DFT results

At the ωB97X-D3(BJ) level, the abstraction reaction RhH(CO)4 + CH3 → Rh(CO)4 + CH4 in the gas phase shows a ΔS_rxn at 298 K and 1 bar of -3.3 J/(mol K) and a reaction zero-point energy change ΔE_ZPE of 15.7 kJ mol⁻¹.
At the LDA on r²SCAN+rVV10 geometries level, an M-phase (P21/c) ZrO2 (010) film with 6 layers of metal ions and vacuum on both sides (with 1 H2O taken up on each face per 27 Å² cell) (remark: not checked against measurements) shows an E_rel w.r.t. monoclinic P21/c bulk and H2O(g) at 0 K of 154.9 meV per cation.
According to transition-state theory with Eckart tunneling on PBE0-D3(BJ)//ωB97X-D3(BJ), the gas-phase reaction Hf(CH3O)3Cp + cyclo[OSiH2OSiH2OSiH2] → Hf(OSiH2OSiH2OSiH2OCH3)(CH3O)2Cp (second reactant: a molecular model of a siloxane ring of three Si; surface modeled: silica) (remark: not checked against measurements; overstated, as the saddle lies below the reactants) has a log10(k∞/cm³ molecule⁻¹ s⁻¹) at 100 °C of -13.2, a log10(k∞/cm³ molecule⁻¹ s⁻¹) at 200 °C of -14.0, a log10(k∞/cm³ molecule⁻¹ s⁻¹) at 300 °C of -14.5 and a log10(k∞/cm³ molecule⁻¹ s⁻¹) at 400 °C of -14.7.
At the scalar-relativistic CCSD(T) level, the Na + Na system (two neutral atoms in free space) (lowest electronic state found, relative to the separate atoms) (remark: not checked against measurements) shows a pair potential V(r) at r = 0.1 Å of 9156.1 eV, a pair potential V(r) at r = 0.125 Å of 6430.7 eV, a pair potential V(r) at r = 0.15 Å of 4757.8 eV, a pair potential V(r) at r = 0.2 Å of 2875.5 eV, a pair potential V(r) at r = 0.25 Å of 1857.4 eV and a pair potential V(r) at r = 0.3 Å of 1236.1 eV.
According to r²SCAN ΔSCF, an O atom (of a hydroxyl; neighbours In at 2.19 Å (which has 6 O), In at 2.21 Å (6 O), In at 2.26 Å (6 O); H at 1.021 Å; 1.02 Å from the defect) at interstitial H (charge +1; as a hydroxyl; nearest metals Ga at 2.5 Å, Ga at 2.6 Å, In at 2.6 Å, In at 2.7 Å and In at 2.7 Å) in amorphous InGaZnO4 cooled from the melt at 3 K/ps (remark: a learned potential made the glass; without the cell's charged background, about 0.2 eV higher per unit of positive charge) has an O 1s chemical shift in binding energy, referenced to the average of all O sites in the defect-free film of 0.74 eV.
According to vdW-DF2, N2O adsorbed on bare Ti(0001) (coverage 0.84 per nm², reacted: split into N2 (on Ti) and O (on Ti), 1 N-O bond opened) (remark: the same calculation in r2SCAN+rVV10 missed its lab check; other products may be lower) has a reactive adsorption energy relative to the gas-phase molecule (negative = exothermic) of -9.81 eV.
According to HSE06-D3(BJ)//r²SCAN+rVV10 with a CCSD(T) cluster correction, the etch step (*O)2Si(OH)2 + H2O(g) + NH3(g) → (*O)Si(OH)3 + *OH + NH3(g) (H2O breaking the Si-O back bond, with NH3 as the proton's relay; once the site has reacted with 1 H2O) on amorphous SiO2 surface with a coverage of 4.1 OH/nm² (at the Si that starts bonded to O at 1.61, O at 1.63, O at 1.63 and O at 1.63 Å, whose 1.63 Å bond breaks, 1.45 nm² cell) (remark: not checked against measurements; one patch of a glass that a learned potential made; one site of one small amorphous model; the surface is metastable, as it has a lower form) has a ΔE_ads of the co-adsorbed reactant pair (negative if favorable) of -1.51 eV, a net energy change from isolated reactants to isolated products of -0.12 eV, a final-state energy relative to the separated reactants (products still adsorbed) of -0.60 eV and an energy required to desorb the volatile reaction product of 0.48 eV.
According to rev-vdW-DF2//r²SCAN+rVV10, the etch step *WI + *I → WI2(g) (the W is an adatom, and takes I from the terrace) on W(110) with 3.5 I per nm² on its terrace (1.13 nm² cell) (remark: not checked against measurements; the open-shell product is less sure) has an energy of the desorbed gaseous product relative to its adsorbed state of 7.40 eV and a desorption energy of the gaseous product from its lowest adsorbed form found of 7.59 eV.
At the PBEsol on HSE06 geometries level, the model's 16 N atoms bonded to four Ga in the Al0.25Ga0.75N in a stack of Si3N4/Al0.25Ga0.75N system (polar Al0.25Ga0.75N orientations) (remark: atoms' shifts narrowly missed their lab check; one small model of the interface) shows an average N 1s binding-energy shift in the initial-state approximation, referenced to the mean of the nitrogen atoms inside the Al0.25Ga0.75N of 0.25 eV, a lowest value of the initial-state N 1s core-level shift (CLS) with the mean line inside the Al0.25Ga0.75N set to zero of -0.10 eV and a highest initial-state N 1s core-level shift with respect to the mean in the Al0.25Ga0.75N interior of 0.50 eV.
According to harmonic transition-state theory on rev-vdW-DF2, Si2H6* → 2 SiH3* on F-precovered Mo(110) (10.7 F/nm²) (1.12 nm² cell) (remark: this method missed its lab check on clean surfaces' barriers; the layer rearranges into a higher form than its reference, and a lower one may exist; an adsorbed state may be short-lived; the layer has a lower arrangement that the search missed; only an estimate, as no saddle converged; further bonds break past the saddle) has a log₁₀(k_−1/s⁻¹), reverse step, per site with θ = 1 for each reacting adsorbate, T = 300 °C of -16.8.
According to r2SCAN meta-GGA, an O atom (bonded to 3 Ga; 3.10 Å from the defect) at an O vacancy (charge 0; the missing O was bonded to 3 Ga; nearest metals Ga at 1.5 Å, Ga at 1.6 Å, Ga at 2.2 Å, Ga at 3.4 Å and Ga at 3.5 Å) in amorphous-phase Ga2O3 (remark: such values missed their lab check; a learned potential made the glass) has an electric quadrupole coupling constant C_Q of the O-17 nucleus of 5.63 MHz and an electric field gradient asymmetry parameter of 0.48.
According to r2SCAN meta-GGA, an interstitial Sb atom in amorphous hydrogenated silicon carbonitride, a-SiCN:H, containing 39 at.% H (charge 0, mean over cells' lowest sites) (remark: the glass is a bond-switching model) has a Sb Bader charge of 0.31 e and a net spin moment of 1 μB.
At the ωB97M-V//ωB97X-D3(BJ) level, the vapor-phase ligand metathesis of PtCl2(CO)2 with SiH2Cl2 giving PtHCl(CO)2 and SiHCl3 (remark: not checked against measurements) shows a ΔH‡(298 K) relative to separated reactants on the singlet surface of 103.5 kJ mol⁻¹.
According to a collision-limit estimate on PBE0-D3(BJ), the gas-phase reaction GeMe3(SiH3) → GeMe2(SiH3) + Me (remark: not checked against measurements) has a log10 k∞ (s⁻¹), upper bound, 200 °C of -15.7, a log10 k∞ (s⁻¹), upper bound, 300 °C of -9.7 and a log10 k∞ (s⁻¹), upper bound, 400 °C of -5.5.
At the r²SCAN+rVV10//rev-vdW-DF2 level, dissociation of adsorbed Ni(cyclo[CCHCHCHCH])(CH2CHCH2) into Ni(CH2CHCH2)* and cyclo[CCHCHCHCH]* on Ni(111) (remark: this method puts whole depositions too far uphill) shows a reaction energy relative to isolated adsorbed species, without coadsorbate interactions of 1.04 eV.
At the ωB97M-V//r²SCAN+rVV10 with a CCSD(T) cluster correction level, the reaction Si2H6(g) + H* → SiH3* + SiH4(g) (exchange with a surface group; the molecule's Si atom gives one of its own H atoms to the leaving group, and takes the surface's) at a surface Si atom on hydrogen-passivated silicon (001) surface with 2×1 periodicity (2.36 nm² cell) (remark: not checked against measurements) shows an adsorption energy of the reactant before it reacts (negative values mean binding) of -0.47 eV, an E(separated products) − E(separated reactants) of -0.34 eV, a reaction energy excluding product desorption (separated reactants to adsorbed products) of -0.53 eV and an energy needed to release the adsorbed product into the gas phase of 0.18 eV.